Simulation summary

When SrPtSn<sub>2</sub> intermetallic (P2<sub>1</sub>/m) is calculated with DFT-r2SCAN, the density of states at the Fermi level with spin-orbit coupling is 0.39 per eV per atom. We ran DFT-r2SCAN on strontium iridium oxide (SrIrO<sub>3</sub>) (C2/c) and found that its density of states at the Fermi level with spin-orbit coupling is 0.37 per eV per atom. We ran DFT-r2SCAN on Ta<sub>4</sub>Nb<sub>3</sub>Sn intermetallic (P4/mmm) and found that its density of states at the Fermi level with spin-orbit coupling is 0.97 per eV per atom. When zirconium tantalum niobium boride (ZrTa<sub>2</sub>NbB<sub>4</sub>) (Pmm2) is calculated with DFT-r2SCAN, the density of states at the Fermi level with spin-orbit coupling is 0.22 per eV per atom and the cohesive energy including spin-orbit coupling is 7.30 eV/atom. When In<sub>3</sub>Te<sub>2</sub>Se<sub>2</sub> (C2/m) is calculated with r²SCAN+rVV10, the density of states at the Fermi level with spin-orbit coupling is 0.21 per eV per atom. We ran DFT-r2SCAN on BaAuInSn<sub>2</sub> intermetallic (Imm2) and found that its density of states at the Fermi level with spin-orbit coupling is 0.31 per eV per atom. When HfZr<sub>2</sub>PtAu<sub>2</sub>Al<sub>3</sub> (Amm2) is calculated with DFT-r2SCAN, the density of states at the Fermi level with spin-orbit coupling is 0.31 per eV per atom. We ran DFT-r2SCAN on palladium platinum germanide (PdPt<sub>3</sub>Ge<sub>4</sub>) (Pm) and found that its density of states at the Fermi level with spin-orbit coupling is 0.26 per eV per atom.